| formula | system | theory | remark | result |
|---|---|---|---|---|
| bare TiN(100) surface | surface N atom (bonded to 5 Ti, and to Mo of the adsorbate; level with the adsorbate-free surface's top heavy atom) beside the adsorbed product of the step MoF6 → MoF5* + F*, areal coverage of 0.86 per square nanometer | r2SCAN on r2SCAN+rVV10 geometries | the program warned about the relaxation's electronic state; may be in another magnetic state; the product may have lower forms; may include a change of magnetic state | Bader charge of N (with the core hole, counting its charge) -1.50 e |
| sinoite (Si$_2$N$_2$O) | (V$_\text{Si}$–O$_\text{N}$) defect complex, charge state -3 | DFT (r2SCAN) | - | Bader charge of N (one atom 2.7 Å from the defect's centre) -2.22 e; Bader charge of Si (one atom 2.9 Å from the defect's centre) 3.10 e; Bader charge of N (one atom 3.0 Å from the defect's centre) -2.23 e; Bader charge of N (one atom 3.2 Å from the defect's centre) -2.22 e; Bader charge of O (one atom 3.4 Å from the defect's centre) -1.64 e; Bader charge of Si (one atom 3.4 Å from the defect's centre) 3.12 e |